DFT results

GeBi2S2Te2, two-dimensional crystal, +0.5% biaxial strain in its plane
functional: MACE-MPA-0 (machine-learned potential)
energy relative to the unstrained cell: 0.316 meV/atom
mean in-plane stress, positive in tension: 0.450 N/m

SnGeSTe (space group R3m, #160), -2.4% biaxial strain in the (0001) plane
functional: CHGNet 0.3.0 (machine-learned potential)
volume: 26.4 Å³/atom

ordered AlSe0.5S0.5, two-dimensional crystal, +3% biaxial strain in its plane
functional: r2SCAN
ionization potential: 6.04 eV

Mg3N2O8 (space group P2_1/c, #14), +2% uniaxial strain along [001]
functional: PBE
energy relative to the unstrained cell: 1.333 meV/atom
uniaxial stress, positive in tension: 2.262 GPa